iron palladium (FePd) in R-3m; MACE-MPA-0 (machine-learned potential); formation energy per atom: 0.01 eV per atom
ScGeBiTe4, neutral bismuth-on-scandium antisite in a sheet, 28-site supercell, all Δμ = 0 relative to the elemental phases; r2SCAN; formation energy E_f: 2.62 eV
HfTiN in Pmn21; PBE; N(E) within ~0.2 eV of EF: 0.448 states/eV per atom
ordered W0.5Mo0.5S2 in Pmmn; PBE+D3(BJ) (remark: doubtful); electron effective mass: 0.67 m_0
Rh3LiNa2O6 in C2/m; HSE06 (remark: doubtful: it includes the strain energy of another functional's geometry); mixing energy relative to NaRhO2 and LiRhO2 in the R-3m structure: 14.93 meV/atom
(110)-oriented chalcopyrite-type zinc tin antimonide surface, 4.4 Å thick film; r2SCAN+rVV10 (remark: doubtful: it includes the strain energy of another functional's geometry); surface energy σ: 0.56 J m-2
BiSbAsPO8 in Pm; LDA; reciprocal of the direction-averaged inverse hole effective mass: 0.904 m_0
Ti4Si3Ge in Fmmm; r2SCAN; N(E) within ~0.4 eV of EF: 0.553 states/eV per atom